crystal, symmetry, method, remark, result
GeAs2S6, R3, r2SCAN+rVV10, -, effective hole mass mh* along the direction of largest mass 3.00 m_e; VB1–VB2 splitting at the VBM 0.43 eV; smallest separation ΔE_min to the next band for near-edge hole states 0.32 eV; absolute VBM offset between spin channels 0.00 eV
In6Se7, P21/m, DFT-r2SCAN, -, effective hole mass mh* along the direction of largest mass 0.78 m_e; VB1–VB2 splitting at the VBM 0.73 eV; smallest separation ΔE_min to the next band for near-edge hole states 0.45 eV; absolute VBM offset between spin channels 0.00 eV
tetragonal AgDyTe2, P-421m, DFT-r2SCAN, -, effective hole mass mh* along the direction of largest mass 0.52 m_e; VB1–VB2 splitting at the VBM 0.21 eV; smallest separation ΔE_min to the next band for near-edge hole states 0.14 eV; absolute VBM offset between spin channels 0.00 eV
hexagonal In2RaP2, P63/mmc, r2SCAN+rVV10, -, effective hole mass mh* along the direction of largest mass 0.47 m_e; VB1–VB2 splitting at the VBM 1.21 eV; smallest separation ΔE_min to the next band for near-edge hole states 1.06 eV; absolute VBM offset between spin channels 0.00 eV
tetragonal Ca3BN3, P4/mmm, r2SCAN+rVV10, or more, effective hole mass mh* along the direction of largest mass 50 m_e